* YPd3Ga2(10-13) surface in P63/mmc: r2SCAN meta-GGA γ_surf 1.38 J/m²
* HfGeO4 in I41/a: G0W0 from r²SCAN computed smallest vertical QP gap minus fundamental QP gap (G₀W₀ without e–h interaction) 0.11 eV